Simulation summary

Task: estimate the DFT-HSE06 result for In₂ThO₄ in P4/mmm.
Answer: calculated direct band gap 2.42 eV and calculated Eg (with SOC) 2.31 eV

Q: What does DFT-HSE06 give for SiTeS in I2₁2₁2₁?
A: The calculated direct band gap is 1.81 eV and the calculated Eg (with SOC) is 1.85 eV.

Task: estimate the DFT-HSE06 result for alpha-NaFeO2-type SrHfN₂ in R3̄m.
Answer: calculated direct band gap 1.85 eV, crystal density 8.58 g cm⁻³ and energy relative to competing phases 11 meV/atom

Task: estimate the HSE06+D3 result for BHF₂ in Cmcm.
Answer: calculated direct band gap 8.94 eV, crystal density 1.36 g cm⁻³ and energy relative to competing phases 65 meV/atom

Task: estimate the DFT-HSE06 result for Ba₂InO₃F in P4/nmm.
Answer: calculated direct band gap 4.47 eV, crystal density 6.25 g cm⁻³ and energy relative to competing phases -14 meV/atom

Q: What does r2SCAN+rVV10 give for Cs2GeCl4 in Pnma?
A: The calculated direct band gap is 2.26 eV.

Task: estimate the DFT-HSE06 result for TiTaIrPtSi2 in Pmm2.
Answer: calculated direct band gap 1.75 eV and crystal density 10.99 g cm⁻³

Task: estimate the HSE06+D3 result for Ga₆TeSe₄S₄ in Pmmn.
Answer: calculated direct band gap 1.59 eV, calculated Eg (with SOC) 1.41 eV, crystal density 4.59 g cm⁻³ and energy relative to competing phases 64 meV/atom